First-principles data

[DFT-LDA] NaLi3Te2 in P-4m2: incompressibility = 28 GPa
[optPBE-vdW] V5Ru in Cmmm: atomic volume = 13.4 Å^3/atom
[GGA-PBEsol] In2BBi3 in Cm: atomic volume = 25.4 Å^3/atom
[HSEsol] ordered CaHf0.5Zr0.5Sb2 in P2/m: density of states within about 0.2 eV of the Fermi energy = 0.154 states/eV per atom